Computed values

| crystal | method | remark | result |
|---|---|---|---|
| R-3m Bi3Se4(0001) on P63/mmc Ho(0001) | r²SCAN+rVV10 | - | work per unit area to separate the interface into two free surfaces 2.99 J/m²; closest atomic contact across the interface 2.72 Å; work function of Bi3Se4 minus that of Ho 1.58 eV |
| PbS(100)/LaSF(001) interface | r²SCAN+rVV10 | - | work per unit area to separate the interface into two free surfaces 0.96 J/m²; closest atomic contact across the interface 2.74 Å; interface dipole potential step ΔV -1.08 eV |
| TaPt3 on a GaAs(110) substrate | r²SCAN with HSE06 band edges | this method failed its lab check | n-type Schottky barrier height 0.51 eV; p-type Schottky barrier height 0.72 eV |
| Ca on a H-terminated diamond(111) substrate | r2SCAN meta-GGA | - | energy per unit interface area -0.46 J/m² |
| interface between Re(0001) and Sr-terminated SrZrO3(101) | r²SCAN+rVV10 | - | metal–substrate distance 2.58 Å |
| PbTi3O7(001)/WS2(0001) heterojunction | r²SCAN+rVV10 with HSE06 band edges | - | VBO (PbTi3O7 − WS2) -0.85 eV; CBO (PbTi3O7 − WS2) 0.93 eV |
| Ag3In on a diamond(100) substrate | r2SCAN meta-GGA | - | energy per unit interface area 4.68 J/m² |
| Si0.90625Sn0.09375/Si0.5Ge0.5 on Si0.5Ge0.5(001) | HSE06+SOC | - | CBO (Si0.5Ge0.5 − Si0.90625Sn0.09375) 0.250 eV; VBO (Si0.90625Sn0.09375 − Si0.5Ge0.5) -0.121 eV; calculated band gap of Si0.90625Sn0.09375 0.839 eV; calculated band gap of Si0.5Ge0.5 0.968 eV |
| V4As3 on a ZnO(10-10) substrate | r2SCAN meta-GGA | - | energy per unit interface area 0.94 J/m² |
| Sr2Ru3O10(100)/SrBi2Ta2O9(110) interface | r²SCAN+rVV10 | - | closest atomic contact across the interface 2.00 Å; interface dipole potential step ΔV -1.53 eV |
| β-Al0.75In0.5Ga0.75O3–β-AlIn0.25Ga0.75O3 heterointerface, (−201) orientation, at the in-plane lattice constant of β-AlIn0.25Ga0.75O3 | a dielectric-dependent hybrid+SOC | this method failed a lab check: barrier for holes | VBO (β-Al0.75In0.5Ga0.75O3 − β-AlIn0.25Ga0.75O3) 0.358 eV |
| I4/mmm In(101) on R-3m Sb2Te2Se(0001) | r²SCAN+rVV10 | - | closest atomic contact across the interface 3.21 Å; interface dipole potential step ΔV -0.26 eV |